DFT results

According to DFT-PBE, the (100) surface of rutile VO2 (space group P42/mnm) (6.9 Å film) has a density of states within about 0.2 eV of the Fermi level of 0.411 states/eV per atom, a spin polarisation near the Fermi level of 95.66 % and a largest spin moment on one atom of 1.486 μB.
At the DFT-PBE level, WMo (space group Cmmm) shows a density of states within about 0.2 eV of the Fermi level of 0.533 states/eV per atom and a mean Fermi velocity of 7.783 10⁵ m/s.
According to DFT-PBE, the (001) surface plane of rock salt tantalum carbide (slab thickness = 4.4 Å) has a density of states within about 0.2 eV of the Fermi level of 0.358 states/eV per atom.
According to DFT-PBEsol, the (010) surface plane of Sn2Si3CGe4 (space group Imm2) (slab thickness = 4.0 Å) (remark: doubtful) has a density of states within about 0.2 eV of the Fermi level of 0.349 states/eV per atom.
At the DFT-PBEsol level, the (11-20) surface plane of Si2CGe (space group P3m1) (slab thickness = 5.1 Å) shows a density of states within about 0.2 eV of the Fermi level of 0.432 states/eV per atom.
According to DFT-r2SCAN, the (001) surface plane of orthorhombic iron ditelluride (slab thickness = 3.9 Å) (remark: doubtful) has a density of states within about 0.2 eV of the Fermi level of 0.790 states/eV per atom.
At the DFT-PBE level, the (010) surface plane of CoPdSi2 (space group P2_1/m) (slab thickness = 9.9 Å) shows a density of states within about 0.2 eV of the Fermi level of 0.403 states/eV per atom.
At the PBE+D3(BJ) level, SrSi2 (space group I41/amd) shows a density of states within about 0.2 eV of the Fermi level of 0.267 states/eV per atom.
At the DFT-PBE level, the (11-20) surface plane of PdNiBiSb (space group P3m1) (slab thickness = 8.3 Å) shows a density of states within about 0.2 eV of the Fermi level of 0.633 states/eV per atom.
At the PW91 level, TiMoSi4 (space group F222) shows a density of states within about 0.2 eV of the Fermi level of 0.357 states/eV per atom.
At the PBE+D3(BJ) level, the (001) surface of FeB-type LaSi (space group Pnma) (11.9 Å film) shows a density of states within about 0.2 eV of the Fermi level of 0.919 states/eV per atom.
According to DFT-PBE, the (001) surface of FeCoNi (space group P2/m) (6.1 Å film) has a density of states within about 0.2 eV of the Fermi level of 1.126 states/eV per atom, a spin polarisation near the Fermi level of -72.75 % and a largest spin moment on one atom of 2.848 μB.